Task: estimate the r²SCAN result for diffusion of the pair of substitutional W and a vacancy on Si sites along the Σ5 (310)[001] symmetric tilt grain boundary in fluorite NiSi2 (remark: not checked against measurements; the defect's lowest form includes an antisite, and might come apart; a lower path may exist).
Answer: migration barrier along [001] 2.14 eV, migration barrier along [1-30] 2.59 eV, lowest-direction migration energy relative to bulk -0.34 eV and migration barrier in the easiest direction minus the bulk's, plus the segregation energy -0.68 eV

Q: What does PBEsol on r2SCAN geometries give for platinum hopping between interstitial positions in CTa2 (space group #164) (remark: not checked against measurements; a lower path may be missing)?
A: The migration barrier within the (001) plane is 3.64 eV, the Em (3D), upper bound is 4.03 eV and the solution energy at the highest saddle point, relative to bulk Pt is 8.62 eV.

Q: What does RPBE on r2SCAN geometries give for manganese hopping between interstitial positions in Zr (space group #194) (remark: not checked against measurements; activation energies built on it missed their lab check)?
A: The migration energy along [001] is 0.28 eV and the activation energy for migration in three dimensions is 0.34 eV.

Task: estimate the GGA-PBEsol result for diffusion of the pair of substitutional Sb and a vacancy on Si sites along the (112)[1-10] symmetric tilt grain boundary in C11b WSi2 (remark: not checked against measurements).
Answer: migration barrier along [1-10] 3.22 eV, migration barrier along [11-1] 4.41 eV, lowest-direction migration energy relative to bulk 2.16 eV and migration barrier in the easiest direction minus the bulk's, plus the segregation energy -1.05 eV

Task: estimate the HSE result for Y migration by the vacancy mechanism in cubic Sc2O3 (space group Ia-3) (path: the lowest for long-range travel along one line, on Sc's site, paired with a vacancy of Sc, charge -3) (remark: not checked against measurements).
Answer: diffusion barrier 2.77 eV

Q: What does GGA-PBEsol give for diffusion of the pair of substitutional B and a vacancy on Si sites along the coincidence interface of Si-terminated NiSi2(111) with O-terminated α-quartz SiO2(0001) (7:4 surface unit cells, twist angle 19.1°, in-plane strain in SiO2 of 2.4% and 2.4%) (remark: the same calculation in r2SCAN missed its lab check; an idealized interface; a lower path may exist)?
A: The migration barrier along [-101] is 2.48 eV, the migration barrier along [1-21] is 2.48 eV, the lowest-direction migration energy relative to bulk is 1.06 eV and the migration barrier in the easiest direction minus the bulk's, plus the segregation energy is 0.30 eV.

Q: What does PBEsol on r2SCAN geometries give for iron hopping between interstitial positions in Mo3Si (space group #223) (remark: not checked against measurements)?
A: The activation energy for migration in three dimensions is 0.96 eV and the solution energy at the highest saddle point, relative to bulk Fe is 5.59 eV.

Task: estimate the optB86b-vdW on r2SCAN geometries result for vacancy-mediated migration of sodium in NTa2 (space group #162) (substituting for Ta, as a complex with a vacant Ta site) (remark: not checked against measurements; activation energies built on it missed their lab check).
Answer: migration barrier within the (001) plane 3.99 eV, Em (3D), upper bound 4.43 eV and energy of the highest solute–vacancy exchange transition state above the lowest-energy solute–vacancy pair 1.60 eV

Task: estimate the GGA-PBEsol result for diffusion of the pair of substitutional Mg and a vacancy on Si sites along the (211) twin boundary in C11b MoSi2 (remark: not checked against measurements).
Answer: migration barrier along [1-20] 2.06 eV, migration barrier along [21-5] 2.06 eV and lowest-direction migration energy relative to bulk 1.23 eV

Q: What does GGA-PBEsol give for diffusion of the O interstitial or interstitialcy along the Σ13 (510)[001] symmetric tilt grain boundary in rock-salt TiN (remark: not checked against measurements)?
A: The migration barrier along [001] is 1.08 eV, the migration barrier along [1-50] is 4.92 eV, the lowest-direction migration energy relative to bulk is 0.25 eV and the migration barrier in the easiest direction minus the bulk's, plus the segregation energy is -5.62 eV.

Task: estimate the r²SCAN result for Fe migration by the vacancy mechanism in W (space group Pm-3n) (on W's site, paired with a vacancy of W) (remark: not checked against measurements).
Answer: activation energy for migration in three dimensions 3.01 eV, energy of the highest solute–vacancy exchange transition state above the lowest-energy solute–vacancy pair 2.31 eV and binding energy of the solute–vacancy pair (positive values mean binding) 0.05 eV

Q: What does r²SCAN give for diffusion of the pair of substitutional S and a vacancy on Ni sites along the (101) twin boundary in MnP-type NiSi (remark: not checked against measurements; a lower path may exist)?
A: The migration barrier along [010] is 2.08 eV, the migration barrier along [-101] is 2.01 eV, the lowest-direction migration energy relative to bulk is -0.13 eV and the migration barrier in the easiest direction minus the bulk's, plus the segregation energy is -1.95 eV.

Task: estimate the optB86b-vdW on r2SCAN geometries result for vacancy-mediated migration of niobium in B2Hf (space group #191) (substituting for Hf, as a complex with a vacant Hf site) (remark: not checked against measurements; activation energies built on it missed their lab check).
Answer: migration barrier within the (001) plane 6.96 eV, Em (3D), upper bound 8.93 eV and energy of the highest solute–vacancy exchange transition state above the lowest-energy solute–vacancy pair 6.96 eV

Q: What does RPBE give for diffusion of the interstitial B along the coincidence interface of RuAl(110) with Ti-terminated TiN(111) (13:21 surface unit cells, twist angle 11.3°, in-plane strain in TiN of 1.7% and -1.2%) (remark: the same calculation in r2SCAN missed its lab check; an idealized interface)?
A: The migration barrier along [001] is 1.84 eV, the migration barrier along [1-10] is 1.84 eV, the lowest-direction migration energy relative to bulk is 0.55 eV and the migration barrier in the easiest direction minus the bulk's, plus the segregation energy is -0.44 eV.

Task: estimate the r²SCAN result for bromine hopping between interstitial positions in cubic BN (path: the lowest for long-range travel, charge -1) (remark: not checked against measurements).
Answer: diffusion barrier 4.23 eV

Task: estimate the r²SCAN result for a vacancy on the Pd sublattice at the Si-terminated (011) surface of MnP-type PdSi (most stable bulk-truncated termination) (remark: this method missed its lab check on pure metals' adatoms; its lowest form is Si vacancy plus Si on Pd's site; a lower path may exist; this ideal face wouldn't be stable in equilibrium).
Answer: migration barrier along [100] 1.18 eV, diffusion activation energy Q = E_f + Em along [100], stoichiometric crystal at 300 °C 1.42 eV, transition-state energy relative to the unreconstructed defect for migration along [100] 0.96 eV, migration energy perpendicular to [100] 0.99 eV, sum of formation and migration energies for diffusion across [100], stoichiometric composition at 300 °C 1.23 eV and energy difference ΔE (saddle point minus unreconstructed defect) for the path across [100] 0.77 eV

Q: What does optB86b-vdW on r2SCAN geometries give for Nb migration by the vacancy mechanism in TiSi2 (space group Cmcm) (on Ti's site, paired with a vacancy of Ti, axes a < c < b) (remark: not checked against measurements; an upper bound; activation energies built on it missed their lab check)?
A: The migration energy along [100] is 5.32 eV, the upper limit of the migration energy within the (010) plane is 5.56 eV, the Em (3D), upper bound is 7.10 eV and the energy of the highest solute–vacancy exchange transition state above the lowest-energy solute–vacancy pair is 4.34 eV.

Task: estimate the r²SCAN result for vacancy-mediated migration of silicon in Al3Ru2 (space group #139) (starting from an Si_Ru–V_Ru pair, whose minimum-energy arrangement puts Si on the Al sublattice) (remark: not checked against measurements; an upper bound; activation energies built on it missed their lab check).
Answer: migration barrier within the (001) plane 3.21 eV and energy of the highest solute–vacancy exchange transition state above the lowest-energy solute–vacancy pair 2.94 eV

Task: estimate the PBEsol on r2SCAN geometries result for V migration by the vacancy mechanism in RhAl (space group Pm-3m) (on Rh's site, paired with a vacancy of Rh) (remark: not checked against measurements; an upper bound; activation energies built on it missed their lab check).
Answer: activation energy for migration in three dimensions 3.57 eV and energy of the highest solute–vacancy exchange transition state above the lowest-energy solute–vacancy pair 3.20 eV

Task: estimate the r²SCAN result for diffusion of the Ni self-interstitial along the coincidence interface of NiAl(110) with N-terminated wurtzite AlN(000-1) (8:11 surface unit cells, twist angle 12.4°, in-plane strain in AlN of 3.7% and -2.7%) (remark: this method missed its lab check; an idealized interface; a path might leave an antisite behind; may depend on the cell's width).
Answer: migration barrier along [001] 2.08 eV, lowest-direction migration energy relative to bulk 1.15 eV and migration barrier in the easiest direction minus the bulk's, plus the segregation energy -2.28 eV

Task: estimate the r²SCAN result for vacancy-assisted diffusion of substitutional beryllium on aluminum sites in theta-Al2O3 (path: the lowest for long-range travel along one line, charge -4) (remark: the pair may not be bound; not checked against measurements).
Answer: diffusion barrier 2.17 eV

Q: What does RPBE on r2SCAN geometries give for vacancy-mediated migration of cadmium in Si2Ta (space group #180) (substituting for Si, as a complex with a vacant Si site) (remark: not checked against measurements; activation energies built on it missed their lab check)?
A: The migration barrier within the (001) plane is 0.95 eV, the Em (3D), upper bound is 0.96 eV and the energy of the highest solute–vacancy exchange transition state above the lowest-energy solute–vacancy pair is 0.82 eV.

Q: What does optB86b-vdW on r2SCAN geometries give for vacancy-mediated migration of palladium in AlIr (space group #221) (substituting for Ir, as a complex with a vacant Ir site) (remark: not checked against measurements; an upper bound; activation energies built on it missed their lab check)?
A: The activation energy for migration in three dimensions is 4.40 eV and the energy of the highest solute–vacancy exchange transition state above the lowest-energy solute–vacancy pair is 2.75 eV.

Task: estimate the RPBE result for diffusion of the pair of substitutional P and a vacancy on Al sites along the Σ11 (113)[1-10] symmetric tilt grain boundary in L12 Al3Sc (remark: not checked against measurements; a lower path may exist).
Answer: migration barrier along [1-10] 1.27 eV, migration barrier along [33-2] 1.38 eV, lowest-direction migration energy relative to bulk 0.19 eV and migration barrier in the easiest direction minus the bulk's, plus the segregation energy -0.37 eV

Task: estimate the PBEsol on r2SCAN geometries result for calcium hopping between interstitial positions in N5Ta4 (space group #87) (remark: not checked against measurements).
Answer: activation energy for migration in three dimensions 5.67 eV and solution energy at the highest saddle point, relative to bulk Ca 5.66 eV

Task: estimate the optB86b-vdW on r2SCAN geometries result for vacancy-mediated migration of hafnium in RhSi (space group #62) (substitutional on the Rh site, paired with a Rh vacancy, b < a < c setting) (remark: not checked against measurements; an upper bound; activation energies built on it missed their lab check).
Answer: migration energy along [010] 2.76 eV, upper limit of the migration energy within the (001) plane 2.92 eV, Em (3D), upper bound 3.60 eV and energy of the highest solute–vacancy exchange transition state above the lowest-energy solute–vacancy pair 1.83 eV

Q: What does r²SCAN give for vacancy-mediated migration of sodium in AlSc (space group #221) (substituting for Sc, as a complex with a vacant Sc site) (remark: not checked against measurements; the whole cell distorts, so it may depend on the cell's size; an upper bound; activation energies built on it missed their lab check)?
A: The activation energy for migration in three dimensions is 1.75 eV and the energy of the highest solute–vacancy exchange transition state above the lowest-energy solute–vacancy pair is 1.19 eV.

Task: estimate the RPBE on r2SCAN geometries result for vacancy-mediated migration of zinc in C2SiTi3 (space group #194) (substituting for Si, as a complex with a vacant Si site) (remark: not checked against measurements; activation energies built on it missed their lab check).
Answer: migration barrier within the (001) plane 0.78 eV and energy of the highest solute–vacancy exchange transition state above the lowest-energy solute–vacancy pair 0.78 eV

Q: What does RPBE give for diffusion of the interstitial O along the coincidence interface of tetragonal MoSi2(110) with N-terminated wurtzite AlN(000-1) (matched at 4:9 surface cells, rotated by 0.1°, AlN strained by -2.8% and -3.1%) (remark: the same calculation in r2SCAN missed its lab check; an idealized interface)?
A: The migration barrier along [-111] is 1.22 eV, the in-plane migration barrier perpendicular to [-111] is 1.22 eV, the lowest-direction migration energy relative to bulk is 0.40 eV and the migration barrier in the easiest direction minus the bulk's, plus the segregation energy is -3.74 eV.

Q: What does r²SCAN give for Mg migration by the interstitial mechanism in W2C (space group P-31m) (remark: not checked against measurements)?
A: The migration barrier within the (001) plane is 1.21 eV, the activation energy for migration in three dimensions is 2.01 eV and the solution energy at the highest saddle point, relative to bulk Mg is 6.87 eV.

Task: estimate the RPBE on r2SCAN geometries result for chromium hopping between interstitial positions in Hf (space group #194) (remark: not checked against measurements; activation energies built on it missed their lab check).
Answer: migration energy along [001] 0.06 eV and activation energy for migration in three dimensions 0.34 eV

Q: What does RPBE on r2SCAN geometries give for Ni migration by the interstitial mechanism in Ta (space group P42/mnm) (remark: not checked against measurements; a lower path may be missing; activation energies built on it missed their lab check)?
A: The migration energy along [001] is 0.97 eV and the Em (3D), upper bound is 1.01 eV.